Simulation summary

With DFT-PBEsol, we obtain for TaWMo₂N₄ (space group Pmm2) a ρ(300 K) of 30.2 μΩ-cm. With DFT (r2SCAN), we obtain for Zr₂As (space group P4/nmm) a density of states N(E) averaged over approximately EF ± 0.2 eV of 0.552 states/eV per atom. Calculations on Cs₂CaCd₂Te₄ (space group C2/m) with DFT (r2SCAN) yield a computed lowest direct band-gap energy E_dir of 2.031 eV. With PET-OMat-S (machine-learned potential), we obtain for TaAs (space group I41md) a volume per atom of 17.6 A^3/atom. With WC, we obtain for Y2AlN3 (space group P-3m1) (on the lattice of Sc2AlN3) a density of states N(E) averaged over approximately EF ± 0.2 eV of 0.020 states/eV per atom. Calculations on Ga₂S₂Te (space group I4₁md) (under biaxial strain of -0.75% in the (110) plane) with DFT (r2SCAN) yield an out-of-plane strain normal to (110) of 0.500 %. Calculations on MgCdZn₅S₇ (space group R3m) with SCAN+rVV10 (remark: doubtful: it includes the strain energy of another functional's geometry) yield a formation energy per atom of -1.03 eV/atom. With DFT (r2SCAN), we obtain for YHTeSe (space group Pm) a computed lowest direct band-gap energy E_dir of 1.674 eV.